Computed values

compound, space group, method, result
ScBiO3, "R3c, rhombohedral", r²SCAN+rVV10, "Debye sound velocity 2.73 km s⁻¹; longitudinal sound velocity along the fastest direction 5.37 km s⁻¹; minimum acoustic velocity v_min over all propagation directions 1.91 km s⁻¹; polycrystalline acoustic impedance 34.9 MRayl; Cahill–Watson–Pohl κL,min at T = 300 K 0.86 W m⁻¹ K⁻¹"
Zr2Hf2N3, "C2/m, monoclinic", r2SCAN, elongation of the equilibrium crystal shape 1.03; equilibrium morphology flatness 1.034; surface area fraction of the dominant form on the equilibrium crystal shape 64 %; area-weighted mean surface energy from the Wulff construction 1.71 J/m²; formation energy at a particle size of 5 nm -1.476 eV/atom; sphericity of the equilibrium crystal shape 0.83